With r²SCAN, we obtain for an extra Au atom in fluorosilicate glass (SiOF) with 7% F (mean over cells' lowest sites) (remark: not checked against measurements; the glass is a bond-switching model; inside a band) a transition level above valence band (+2/+1) of -0.88 eV. Calculations on CH3OH on the Ru(10-15) surface at a 2,3-dimethyl-1,3-butadiene precoverage of 1.2 molecules nm⁻² (1.69 nm² cell, dmbd: 2,3-dimethylbutadiene) with rev-vdW-DF2 yield a net Bader charge on the adsorbate of -0.02 e, a work function change on adsorption of -0.20 eV and a highest harmonic wavenumber of the adsorbate of 3201 cm-1. Calculations on a complex of a substitutional Al impurity at the Y site and a substitutional F impurity at the O site in cubic yttrium sesquioxide (space group Ia-3, #206) (lowest formation energy configuration for each q) with HSE (remark: the supercell may bias an open shell's anisotropy; a charge isn't stable at this strain; not checked against measurements) yield a change in formation energy at a hydrostatic volume change of +1.5% (charge 0) of 134 meV and a change in formation energy at +2% biaxial strain in the (001) plane in the most favourable orientation (charge 0) of 147 meV. Calculations on gas-phase SiF3(hmds) → SiF3 + hmds (hmds: bis(trimethylsilyl)amido) with B2GP-PLYP-D3(BJ)//ωB97X-D3(BJ) (remark: not checked against measurements) yield a bond dissociation energy at 0 K of 5.41 eV. With r2SCAN on r2SCAN+rVV10 geometries, we obtain for the reaction Al-O + H2 → Al-H + H-O of one molecule with one Al-O bond in amorphous Zr2Al2O7 (at one 2.08 Å bond picked as typical, with the attacked Al bonded to 5 O, and the leaving O to 2 Al and 2 Zr at angles of 91°, 94° and 109° to the bond) (remark: barely checked against measurements; a learned potential made the glass; other bonds change too; probably about 0.2 eV too low, to judge by coupled cluster on molecules; the search is unsure in glasses with a metal; a higher saddle may lie on the way) a transition-state energy (relative to the free gas and the empty glass) of 2.08 eV and an activation barrier (from the molecule's lowest state beside the bond) of 0.99 eV. With r2SCAN with a full core hole, we obtain for an O atom (of a hydroxyl; neighbours Ga at 1.92 Å (which has 5 O), Ga at 2.04 Å (5 O); H at 0.973 Å; 0.97 Å from the defect) at interstitial H (charge +1; as a hydroxyl; nearest metals Ga at 2.4 Å, Ga at 2.4 Å, Ga at 2.7 Å, Ga at 2.8 Å and Ga at 3.0 Å) in amorphous InGaO_x (In/Ga = 1/2) (1 eV smearing, energy calibration from the experimental ZnO peak position) (remark: not checked against measurements; a learned potential made the glass; includes a lasting rearrangement of the glass) a peak cross-section of the O K-edge absorption (1st of 2 peaks) of 1.34 Mb and a peak cross-section of the O K-edge absorption (2nd of 2 peaks) of 0.98 Mb. Calculations on interstitial O atom in the vicinity of the a-Al2O3/a-InGa3Zn2O8 interface (depth 4.4 Å in amorphous InGa3Zn2O8 measured from interface 1, bonds to 1 In and 2 O in the +2 charge state and to 1 Ga, 1 In and 1 Zn in the -2 state) with HSE (remark: one site in one model; a metastable level; the glass itself may hold the carrier; the defect moves or rebonds away from this site; its depth differs with its charge; this method missed its lab check) yield a transition level above valence band of amorphous InGa3Zn2O8 (0/-1) of 2.06 eV, a transition level below conduction band of amorphous InGa3Zn2O8 (0/-1) of 0.80 eV, a transition level above valence band of amorphous Al2O3 (0/-1) of 1.83 eV and a transition level below conduction band of amorphous Al2O3 (0/-1) of 3.61 eV. With r²SCAN, we obtain for sulfur segregated at the Ru(0001)∥N-terminated wz-AlN(000-1) coincidence interface (Ru-site substitutional solute 1.0 Å off the interface plane, 1 solute per 0.76 nm², 4:3 surface-cell ratio, 30° in-plane rotation, AlN under 0.5% and 0.5% strain) (remark: not checked against measurements; an idealized interface, with no sites tried inside the AlN) a segregation energy from a substitutional site in bulk Ru (negative if bound) of -1.80 eV.